DFT results

low-density amorphous structure of InGaZnO<sub>4</sub> at 5.24 grams per cubic centimetre, Zn atom (neighbours O at 1.99, 2.03, 2.08 and 2.09 Å; H at 1.83 Å; nearest metal Zn at 2.93 Å; 1.83 Å from the defect) at interstitial H (charge -1; as H on metal; nearest metals Zn at 1.8 Å, In at 1.9 Å, Zn at 2.7 Å, Ga at 2.7 Å and In at 2.8 Å); r²SCAN ΔSCF (remark: not checked against measurements; a learned potential made the glass; usually not the lowest form at this charge; includes a lasting rearrangement of the glass; without the cell's charged background, about 0.2 eV higher per unit of positive charge); XPS chemical shift ΔE<sub>b</sub> of the Zn 2p level relative to its mean in the defect-free film: -0.37 eV